Computed values

1. B1 Ni4 Y1 [P6/mmm], under biaxial strain of -0.5% in the (0001) plane: SevenNet-l3i5 (machine-learned potential) total energy per atom referenced to zero strain 0.525 meV atom⁻¹, mean in-plane stress (negative in compression) -1.368 GPa
2. ordered Ta0.1Nb0.9 [P4/mmm], under biaxial strain of +2% in the (001) plane: MACE-MPA-0 (machine-learned potential) total energy per atom referenced to zero strain 9.355 meV atom⁻¹, mean in-plane stress (negative in compression) 3.888 GPa